conversion of adsorbed H2O and adsorbed fluorine into adsorbed HF and adsorbed OH on Cu(111) by rev-vdW-DF2 (remark: not checked against measurements) => reaction energy (each species adsorbed separately) 0.24 eV